Computed values

compound	space group	case	functional	remark	r_min(Co–Sb), charge state q = +1 [angstrom]
zinc-blende InSb	F-43m	interstitial Co	HSE06	this charge state isn't settled	2.66